{"formula": "Co", "sg": "Fm-3m", "case": "copper as a solute on the (111) face, fcc-site adsorption of atomic Cu on the terrace, line density 1 per 7.3 Å of step, non-reconstructed (332) vicinal face with close-packed B steps (triangular risers), 11.3 Å terrace width", "xc": "DFT-PBEsol", "remark": "not checked against measurements; on a coarse k-mesh", "site energy referenced to the most favourable on-terrace adatom site [eV]": 0.03}